## GaAlAs2 (Pmn21, orthorhombic), (100) surface plane, 8.1 Å film
PET-OMat-S (machine-learned potential) results
specific surface energy: 0.56 J m-2

## Ge3Sb2Se3Te3 (Cm, monoclinic)
PET-MAD-S 1.6 (machine-learned potential) results
volume per atom: 29.3 Å3/atom